Computed values

## interface between Li and InP(001)
r²SCAN with HSE06 band edges results
remark: this method failed a lab check: a barrier's change between two contacts on one III–V crystal; this method failed a lab check: a barrier's change between two nitrides or other such compounds on Si or Ge
E<sub>c</sub> − E<sub>F</sub> at the interface: -0.487 eV
E<sub>F</sub> − E<sub>v</sub> at the interface: 1.82 eV